{"compound": "B2 CoFe", "space_group": "Pm-3m", "system": "Au incorporated on the Co sublattice, 1 out of 16", "method": "MACE-MPA-0 (machine-learned potential)", "substitution energy [eV]": 1.49}
{"compound": "Cd2Hg2Zn4SeS7", "space_group": "Pm", "method": "Stillinger-Weber (force field)", "transverse speed of sound in a polycrystal [km/s]": 2.429, "elastic Debye temperature [K]": 286.1}
{"compound": "Ta2Ti3C5", "space_group": "Immm", "system": "(010) surface, 4.4 Å film", "method": "HSE06 hybrid DFT", "remark": "doubtful: it includes the strain energy of another functional's geometry", "surface energy [J/m²]": 2.03}
{"compound": "ε-Au3In", "system": "(001) facet, 20.5 Å thick layer", "method": "OFR2", "work function [eV]": 4.57}